DFT results

* C-type yttrium oxide, V_Y–V_O complex, charge 0, spin 1/2, on the Y site with 6 O at a mean 2.28 Å, about C1 symmetry, nucleus: Y with 6 O at 2.21 to 2.36 Å, 2.34 Å from the atom with the most spin: PBEsol on HSE06 geometries (remark: this charge is never the stable one; the isotropic part lacks core polarization) ⁸⁹Y Fermi contact coupling a_iso 5.55 MHz, A_dip(⁸⁹Y) (A∥ = A_iso + 2A_dip) 0.08 MHz